r2SCAN ΔSCF on r2SCAN+rVV10 geometries run on α-cristobalite SiO2(101) with 4.9 single silanols per nm², N atom (in C8H23HfN4; bonded to 2 C and Hf; one of 2 alike) of the adsorbed product of the step O-Hf(NEtMe)3* + Me2NNH2 → O-Hf(NEtMe)2(NHNMe2)* + HNEtMe (earlier: Hf(NEtMe)4 binds at O-H and loses NEtMe as HNEtMe), coverage 0.61 per nm² (remark: not checked against measurements; the product may have lower forms) finished: nitrogen 1s core-level shift (CLS) from the N site with 2 C and one Hf as nearest neighbours in an isolated Hf(NEtMe)4 molecule = -0.15 eV, nitrogen 1s chemical shift (initial-state part only) vs. N bonded to 2 C and Hf in gas-phase tetrakis(ethylmethylamino)hafnium = 0.34 eV, final-state component of ΔBE(N 1s) vs. N bound to 2 C and Hf in Hf(NEtMe)4(g) = -0.49 eV